Calculations on Ag₆SrSi₂ [#123] with PET-OMAD-S (machine-learned potential) yield an average volume per atom of 18.3 Å³/atom.
Calculations on HgPbSe₂ [#156] with r2SCAN yield a computed direct gap Eg,dir of 0.827 eV.
With PBEsol, we obtain for CuIr₄Ti [#216] a D(E) averaged from about 0.2 eV below to about 0.2 eV above EF of 1.177 states/eV per atom, a shear modulus (VRH average) of 70.27 GPa, an aggregate Young's modulus Y (VRH) of 193.4 GPa, a single-crystal elastic constant C11 of 302.7 GPa, a single-crystal elastic constant C12 of 239.8 GPa and a single-crystal elastic constant C44 of 119.3 GPa.
Calculations on thortveitite-type In₂Si₂O₇ (ε = +2% along [001], all other strain components zero) with optB88-vdW yield a computed direct gap Eg,dir of 2.766 eV.
Calculations on SrTl2Se2O8 [R-3m] with SOGGA yield a computed Eg of 3.20 eV.
Calculations on ordered Cs₀.₇₅Na₀.₂₅Te [#71] (uniaxially strained by -0.8% along [001]) with LAK yield a computed Eg of 0.75 eV.
Calculations on Sc₄AsS₄ [#12] (uniaxially strained by +4.5% along [100]) with MACE-MPA-0 (machine-learned potential) yield an average volume per atom of 21.1 Å³/atom.
With PBEsol, we obtain for SnPt₆Ta [#123] ((001) biaxial strain, ε = -4.5%) an average volume per atom of 15.2 Å³/atom.
With r2SCAN, we obtain for Ga₄PtRu₃ [#166] an average volume per atom of 13.7 Å³/atom.
Calculations on rock-salt TlCl [Fm-3m] (+2% biaxial strain in the (110) plane) with PBEsol yield a total energy per atom referenced to zero strain of 2.218 meV per atom and a mean in-plane stress σ∥ (positive = tensile) of 0.589 GPa.
With PET-MAD-S 1.6 (machine-learned potential), we obtain for AlGaInAs₃ [#156] a formation enthalpy of -0.45 eV/atom.
Calculations on In₃Se₃S [#166] with SevenNet-0 (machine-learned potential) yield a single-crystal elastic constant C44 of 6.87 GPa, a ν (Hill average) of 0.415, a polycrystalline longitudinal sound velocity of 3.394 km/s, an isotropic aggregate VS of 1.291 km/s and a Debye temperature from elastic wave velocities of 144.0 K.
Calculations on C₈H₄N₂S₂ [#14] (pressure: 6 GPa) with DD-r2SCANH yield a computed Eg of 3.96 eV.
Calculations on Au₂LiF₆ [#150] with PBEsol+D3(BJ) (remark: doubtful: it includes the strain energy of another functional's geometry) yield a formation enthalpy of -1.17 eV/atom.
With GAM, we obtain for HgCd₃Se₂Te₂ [#38] a median optical transition energy of 3.394 eV.
With sX-LDA, we obtain for beta-Ga₂Se₃ a computed direct gap Eg,dir of 1.766 eV. Experimentally, Ga2Se3 (Cc) has a band gap of 1.98 eV (β, 300 K, electrical).